B4 zinc monoxide, sulfur-sodium pair ($\mathrm{S_{O}}$–$\mathrm{Na_{Zn}}$), charge 0, spin 1/2, about C3v symmetry, nucleus: Na with 4 O at 2.13 to 2.54 Å and 1 S at 2.60 Å, part of the defect, 2.6 Å from the atom with the most spin / r2SCAN on HSE06 geometries (remark: this charge is never the stable one; the isotropic part lacks core polarization) / isotropic hyperfine constant A$_{iso}$ of ²³Na: -7.36 MHz / anisotropic HFCC b for Na-23 (A$_{parallel}$ = a + 2b): 2.61 MHz